Calculated properties

thermal ALD of RuAl on Al/Ru-terminated RuAl(110) from Ru(acac)3, then AlH3(N(CH3)3), doses: 10 Pa for 2 s then 100 Pa for 10 s, with 5 s purges, acac: acetylacetonate / a mean-field microkinetic model on rev-vdW-DF2 (worse than guessing on published processes) (remark: this model missed its lab check; the precursor already loosens a ligand as it lands; the model has no sink for the precursor's carbon, so any that stays limits growth; by-products leave only because the model's crowding weakens their binding; the cycles deposit an excess of the co-reactant's metal, with solid Al2O3 favoured; the co-reactant alone keeps depositing its own metal) / net Al gain per ALD cycle at a substrate temperature of 100 °C 3.4e+06 atoms/nm² / net Ru gain per ALD cycle at a substrate temperature of 100 °C 0.00 atoms/nm² / net Al gain per ALD cycle at a substrate temperature of 200 °C 1.1e+07 atoms/nm² / net Ru gain per ALD cycle at a substrate temperature of 200 °C 0.010 atoms/nm²
thermal ALD of CuAl on Al/Cu-terminated η2-CuAl(001) (axes b < c < a) from Cu(hfac)(vtms), then AlCl3, then H2, doses: 10 Pa for 2 s then 100 Pa for 10 s then 100 Pa for 10 s, with 5 s purges, hfac: hexafluoroacetylacetonate, vtms: vinyltrimethylsilane, SiC5H12 / a mean-field microkinetic model on rev-vdW-DF2 (worse than guessing on published processes) (remark: this model missed its lab check; the precursor already loosens a ligand as it lands; the model has no sink for the precursor's carbon, so any that stays limits growth; saturation is unsure, as dense layers rebuild the surface; no growth of CuAl, with solid Al2O3 favoured; that may be false, as this functional puts deposition too far uphill; not yet steady) / net Al gain per ALD cycle at a substrate temperature of 300 °C -0.021 atoms/nm² / net Cu gain per ALD cycle at a substrate temperature of 300 °C -0.017 atoms/nm²
thermally driven ALD of Al3Ti on (110)-oriented, Al-terminated Al3Ti with Ti(C6H6)2 pulsed first, Al(N(CH3)2)3 second and H2 third, doses: 10 Pa for 2 s then 100 Pa for 10 s then 100 Pa for 10 s, with 5 s purges / a mean-field microkinetic model on optB88-vdW//rev-vdW-DF2 (worse than guessing on published processes) (remark: this model missed its lab check; the model has no sink for the precursor's carbon, so any that stays limits growth; saturation is unsure, as dense layers rebuild the surface; no growth of Al3Ti, with solid AlN favoured; that may be false, as this functional puts deposition too far uphill) / net Al gain per ALD cycle at a substrate temperature of 200 °C 0.00 atoms/nm² / net Ti gain per ALD cycle at a substrate temperature of 200 °C 0.00 atoms/nm² / net Al gain per ALD cycle at a substrate temperature of 300 °C 0.023 atoms/nm² / net Ti gain per ALD cycle at a substrate temperature of 300 °C 0.00 atoms/nm²
thermal atomic layer deposition of Al3Ta from TaCl5 followed by Al(CH3)3 on the Al-terminated Al3Ta(110) surface, doses: 10 Pa for 2 s then 100 Pa for 10 s, with 5 s purges / a mean-field microkinetic model on r²SCAN+rVV10//rev-vdW-DF2 (worse than guessing on published processes) (remark: this model missed its lab check; saturation is unsure, as dense layers rebuild the surface; no growth of Al3Ta, with solid TaC favoured; that may be false, as this functional puts deposition too far uphill; the amount may depend on the film's assumed reach; the co-reactant alone keeps depositing its own metal; not yet steady; a gap in growth may be false, as a full layer can jam in the model) / net Al gain per ALD cycle at a substrate temperature of 300 °C 0.013 atoms/nm²
thermal ALD of ZrAl3 on Al-terminated D023-ZrAl3(110) from Zr(N(CH3)2)4, then Al(CH3)2Cl, then H2, doses: 10 Pa for 2 s then 100 Pa for 10 s then 100 Pa for 10 s, with 5 s purges / a mean-field microkinetic model on rev-vdW-DF2 (worse than guessing on published processes) (remark: this model missed its lab check; growth from the precursor alone may be false; the model has no sink for the precursor's carbon, so any that stays limits growth; saturation is unsure, as dense layers rebuild the surface; no growth of ZrAl3, with solid ZrN favoured; that may be false, as this functional puts deposition too far uphill; not yet steady) / net Al gain per ALD cycle at a substrate temperature of 100 °C 0.00 atoms/nm² / net Zr gain per ALD cycle at a substrate temperature of 100 °C 0.00 atoms/nm²
thermal ALD of TiAl on Al-terminated γ-TiAl(110) using sequential pulses of TiBr4, Al(CH3)2Cl and H2, doses: 10 Pa for 2 s then 100 Pa for 10 s then 100 Pa for 10 s, with 5 s purges / a mean-field microkinetic model on optB88-vdW//rev-vdW-DF2 (worse than guessing on published processes) (remark: this model missed its lab check; saturation is unsure, as dense layers rebuild the surface; no growth of TiAl, with solid TiC favoured; that may be false, as this functional puts deposition too far uphill; the outcome rests on a by-product's vapour pressure, which is very unsure) / net Al gain per ALD cycle at a substrate temperature of 200 °C 0.0087 atoms/nm²